Simulation summary

Formula, Symmetry, Theory, Remark, Volume [Å³ per atom]
Fe3NiSb4, P2/m, PBEsol, doubtful, 17